[r²SCAN] (213̄0) intermetallic PtGa surface [#194]: E_vac − EF = 4.50 eV
[r²SCAN+rVV10] (011̄1) intermetallic RhPt₂ surface [#164]: E_vac − EF = 5.64 eV
[r²SCAN] (213̄1) intermetallic BaPt₃Zn₂ surface [#191]: E_vac − EF = 3.58 eV
[PBEsol] (011̄2) intermetallic Ca₂Pt₃In surface [#166]: E_vac − EF = 3.51 eV
[r²SCAN] ScZrN2 [R-3m], (10-14) surface: E_vac − EF = 2.05 eV
[r²SCAN] (112̄0) intermetallic Ta₈MoGa₂Sn surface [#164]: E_vac − EF = 4.47 eV
[r²SCAN] (112̄1) intermetallic Ta₅Nb₂ surface [#191]: E_vac − EF = 3.84 eV
[PBEsol] Mg₂NiZnGe₂ (magnesium nickel zinc germanide) [#115], (001) surface, spin polarization neglected: E_vac − EF = 3.91 eV
[r²SCAN+D4] Hf₂C (hafnium carbide) [#166], (0001) surface: E_vac − EF = 4.61 eV
[r²SCAN] (112̄0) intermetallic Ta₂IrAl₃ surface [#194]: E_vac − EF = 4.04 eV
[r²SCAN] (110) intermetallic CaMgPd₂ surface [#225]: E_vac − EF = 3.18 eV
[r²SCAN+rVV10] PdPt₂Te₃ (palladium platinum telluride) [#194], (101̄2) surface: E_vac − EF = 4.83 eV
[r²SCAN] (011̄5) intermetallic Ca₂Ir₃In surface [#166]: E_vac − EF = 3.69 eV
[r²SCAN] NiRuAl2 [Fm-3m], (210) surface, no spin: E_vac − EF = 4.33 eV
[r²SCAN] Na₂Pd₅P₃ (sodium palladium phosphide) [#15], (111̄) surface: E_vac − EF = 3.14 eV
[r²SCAN] (101̄4) Nb₂CN surface [#194]: E_vac − EF = 3.57 eV